First-principles data

According to DFT (PBE), Re2Cr3B (P4_132) has a ΔH_f of 0.1 eV atom⁻¹.
At the MACE-MPA-0 (machine-learned potential) level, AlGa2Sb3 (Imm2) (uniaxially strained by +1% along [100]) shows an average volume per atom of 30 Å^3/atom.
At the optB88-vdW level, Bi2V3Sc3 (Amm2) (at 0.5 GPa) (remark: doubtful) shows an average volume per atom of 20 Å^3/atom.
According to DFT (PBEsol), HfWC (Pnma) has a ΔH_f of -0.4 eV atom⁻¹.